When C solute occupying an interstitial site at a Σ75 (3 -4 0)/(2 -11 10) asymmetric boundary in bcc W, θ = 52.2° (ML-potential energy ranking 70 of 135 (1 = lowest energy), solute loading 0.66 atoms per nm²) is calculated with r2SCAN, the min. C-W interatomic distance, d_min is 2.01 Å, the net Bader charge of the C solute atom is -1.71 e and the volume of the Voronoi polyhedron around the C solute is 10.0 Å3.